Calculations on CoFe2Ge [No. 123] with r2SCAN (remark: doubtful) yield a formation energy of -0.06 eV per atom.

Calculations on Ti3CuRh2 [P4/mmm] with vdW-DF-cx (remark: doubtful: it includes the strain energy of another functional's geometry) yield a formation energy of -0.54 eV per atom.

Calculations on SnTiNb2S8 [No. 2] with vdW-DF2 yield a formation energy of -1.03 eV per atom.

With HSE06, we obtain for Al3Ru4Nb [No. 47] (remark: doubtful: it includes the strain energy of another functional's geometry) a formation energy of -0.85 eV per atom.

Calculations on VWNbC3 [No. 8] with r2SCAN yield a formation energy of -0.20 eV per atom.

Calculations on Ga4AlP2Bi3 [No. 160] with HSE06 (remark: doubtful: it includes the strain energy of another functional's geometry) yield a formation energy of -0.13 eV per atom.

With LAK, we obtain for SnCuRu [No. 129] (remark: doubtful: it includes the strain energy of another functional's geometry) a formation energy of 0.21 eV per atom.

With MACE-MPA-0 (machine-learned potential), we obtain for SrBaB2O5 [No. 1] a formation energy of -2.94 eV per atom.

Calculations on Cs2SN2 [No. 166] with r2SCAN yield a formation energy of -0.74 eV per atom.

Calculations on Pt5Cd [C2/m] with BEEF-vdW (remark: doubtful: it includes the strain energy of another functional's geometry) yield a formation energy of -0.10 eV per atom.

With TM, we obtain for MoTi3C2As2 [No. 156] (remark: doubtful: it includes the strain energy of another functional's geometry) a formation energy of -0.86 eV per atom.

With HSE06, we obtain for InB4Sb5 [No. 44] (remark: doubtful: it includes the strain energy of another functional's geometry) a formation energy of 0.36 eV per atom.

Calculations on Zr2NaKO6 [No. 8] with HSE06 yield a formation energy of -2.57 eV per atom.

With PBEsol, we obtain for PbNa2I4 [No. 65] a formation energy of -1.17 eV per atom.

With LDA, we obtain for MoCu2 [P6/mmm] a formation energy of 0.23 eV per atom.

With r2SCAN, we obtain for SrCa2Au3 [P4/mmm] a formation energy of -0.80 eV per atom.

Calculations on Co3Pt2 [No. 166] with r2SCAN yield a formation energy of -0.03 eV per atom.

Calculations on Sb2Se [No. 129] with rVV10 yield a formation energy of 0.13 eV per atom.

With HSE06, we obtain for magnesium gallium selenide (MgGa2Se4) [No. 227] a formation energy of -0.76 eV per atom.

With PET-OMat-S (machine-learned potential), we obtain for Al2PtRu2Ti [No. 65] a formation energy of -0.86 eV per atom.

With r2SCAN+rVV10, we obtain for V2NbHfN4 [No. 156] a formation energy of -1.38 eV per atom.

With r2SCAN, we obtain for PtAg3 [P63/mmc] a formation energy of 0.00 eV per atom.

Calculations on Sr4SbAs3H4 [No. 8] with HSE06 yield a formation energy of -0.76 eV per atom.

With SCAN+rVV10, we obtain for Mg4HgS5 [No. 119] a formation energy of -1.39 eV per atom.

Calculations on Ga2InBP3Sb [No. 38] with r2SCAN+SOC yield a formation energy of -0.23 eV per atom.

Calculations on Cd2PdRb2Cl8 [No. 12] with r2SCAN+D3(BJ)-ATM yield a formation energy of -1.53 eV per atom.

With PET-MAD-S 1.6 (machine-learned potential), we obtain for Al5Ga2Ag [No. 69] a formation energy of 0.04 eV per atom.

Calculations on lead dioxide (PbO2) [No. 62] with MS-B86bl yield a formation energy of -0.58 eV per atom. When PbO2 (β, P42/mnm) is measured, the formation enthalpy is -66.12 kcal/mol (298 K).

Calculations on Ge3S2Se [Immm] with rSCAN yield a formation energy of -0.14 eV per atom.

With WC, we obtain for TiTaGe2Si2 [No. 5] (remark: doubtful: it includes the strain energy of another functional's geometry) a formation energy of -0.47 eV per atom.

With SOGGA11, we obtain for SnCaSeO6 [No. 149] (remark: doubtful: it includes the strain energy of another functional's geometry) a formation energy of -1.27 eV per atom.

With AM05, we obtain for Mg3HgSe3Te [No. 156] (remark: doubtful: it includes the strain energy of another functional's geometry) a formation energy of -0.89 eV per atom.